Compound & Space group & Method & Remark & Mean electron mass [electron masses] \\
\hline
ordered CdCl1.5Br0.5 & Pmm2 & rVV10 & - & 0.31 \\
Bi2Ca3Ba3SbH3 & R32 & r2SCAN & - & 0.30 \\
Mg4GeSe3S2 & Cm & HSE06 & - & 0.14 \\
ordered Ba0.5Sr1.5GeSe4 & Pm & PBEsol & doubtful & 0.29 \\
RbH2SeI & Pmma & PBEsol & - & 0.35 \\
ordered Ga0.25Sc0.25Al0.5N & Cm & rVV10 & - & 0.55 \\
ordered Sr0.75Ca1.25NF & Cm & PBEsol & - & 0.37 \\
Sn3ZnO4 & Pmm2 & HSE06 & - & 0.43 \\
ordered Sr0.5Ca0.5O & R-3m & PBEsol & - & 0.53 \\
Sc2CF2 & P-3m1 & r²SCAN+SOC & - & 0.65 \\
ScSb2Se2S2Br & C2/m & r2SCAN & - & 0.36 \\
ScKC2O6 & R-3 & PBEsol & - & 1.20 \\